triclinic GaPSSe$_3$ (P1) | DFT-PBEsol | formation energy from the elements -0.3 eV/atom
tetragonal Ta$_2$Pt (I4/mcm) | optB86b-vdW | formation energy from the elements -0.4 eV/atom
GaAl4AsSb4 (R3m) | TM | formation energy from the elements -0.1 eV/atom
monoclinic GaSb$_3$SeTe$_5$ (Pm) | rVV10 | formation energy from the elements -0.2 eV/atom
monoclinic Na$_2$YSbO$_4$ (P2/m) | SevenNet-l3i5 (machine-learned potential) | formation energy from the elements -2.0 eV/atom
LiAuO2 (Cmcm) | DFT-r2SCAN | formation energy from the elements -0.9 eV/atom
monoclinic CaFe$_3$ZnAl (P2/m) | PET-OMat-S (machine-learned potential) | formation energy from the elements -0.1 eV/atom
tetragonal Ca$_2$IrH$_5$ (I4mm) | RPA@r2SCAN | formation energy from the elements -0.6 eV/atom